DFT results

## LaRhSn (P-62m)
r2SCAN results
net spin moment: 0.0 Bohr magnetons per atom

## YAlSe (P4/nmm)
r2SCAN results
formation energy per atom: -1.2 eV/atom

## wurtsalt ZnZrN₂ (P3m1, #156)
HSE06 with spin-orbit coupling where it matters, over all directions results
average electron effective mass: 1.16 m₀

## CaCu2O4 (I41/a)
r²SCAN+U with independent particles and r²SCAN+U's gap results
polarization-dependent absorption edge shift: 0.06 eV
electronic contribution to the relative permittivity at the independent-particle level: 8.52
linear absorption coefficient at a wavelength of 589 nm: 28.30 per μm

## Ba3 Pd1 Si5 (P6̄2m, #189), spin-orbit: if heavy
phonons alone in r²SCAN, at 300 K results
phonon contribution to the electrical resistivity at 300 K: 146.34 μΩ-cm
conduction-electron mean free path at 300 K calculated with r2SCAN plus any correction for spin-orbit interaction: 3.8 nm

## N2 O9 Si2 Ta6 (P3̄m1, #164)
PBEsol results
volume: 11 Å³ per atom

## Mg1 Ni2 O4 (P2/m, #10)
r²SCAN+U results
ρ: 4.89 g/cm^3
energy relative to the most stable decomposition products: 15 meV per atom

## In3 Li3 Ni4 Pb1 Zr4 (R3m, #160), temperature: 300, bands: hse06, carriers: electrons, doping: 19
strained cells' stresses (r²SCAN) results
longitudinal elastic constant supplied to AMSET: 209 GPa

## Bi1 Cs1 Mg1 Se1 Zn1 (C222₁, #20), donors: 10, acceptors: 10, bias: 0.3
HSE06 with spin-orbit coupling results
calculated difference between the lowest direct and fundamental band gaps (E_dir − Eg): 0.01 eV
m*_DOS,e (n side): 0.22 m₀

## Cu3 O2 Tl1 (C2/m, #12)
r²SCAN+U results
formation energy per atom: -0.6 eV/atom

## Cd3 S1 Te2 (P31m, #157)
QSGW with the vertex results
quasiparticle band gap from QSGW including vertex corrections: 1.60 eV
Eg^dir (QSGW + vertex): 1.60 eV

## Zr4InC3 (P63/mmc), (10-10) surface
PBEsol results
surface energy σ: 2.0 J m⁻²